formula & system & method & remark & ΔEB(Ga 1s, initial state) with respect to the pristine-film Ga average [eV] & Ga 1s binding energy shift in the initial-state approximation, relative to the same atom without the defect [eV] \\
\hline
low-density non-crystalline InGaZnO4 (mass density 5.53 g/cm³) & Ga atom (with a share of the trapped electrons; neighbours O at 1.87, 1.90 and 1.92 Å; nearest metal In at 2.64 Å; 1.58 Å from the defect) at an O vacancy (charge 0; the missing O was bonded to 1 In and 2 Ga; nearest metals Ga at 1.6 Å, In at 1.7 Å, Ga at 2.5 Å, Zn at 3.0 Å and Ga at 3.5 Å) & DFT (r2SCAN) & not checked against measurements; a learned potential made the glass; with the core hole its sign may differ & 0.09 & 0.23 \\